First-principles data

bixbyite indium oxide, N$_\text{O}$-N$_\text{O}$, charge +2, spin 1, about C2 symmetry, nucleus: In with 6 O at 2.12 to 2.23 Å, 4.83 Å from the atom with the most spin, mean of 2 alike
functional: HSE
remark: the isotropic part lacks core polarization
smallest-magnitude principal value of the ¹¹⁵In hyperfine tensor: 5.02 MHz
principal ¹¹⁵In hyperfine coupling constant of intermediate magnitude: 5.12 MHz
largest-magnitude principal component of the indium-115 hyperfine interaction: 6.64 MHz